Calculated properties

PBEsol at r2SCAN's lattice predicts that a carbon-for-oxygen substitution (C_O) in ordered Hf0.5Zr0.5O2 in Pc, No. 7 (polar orthorhombic phase, alternating Hf and Zr (001) planes, +3 charge state, 4-fold coordinated O site, C1 symmetry) has an average distance between the defect C atom and 2 neighboring O atoms of 1.388 Å.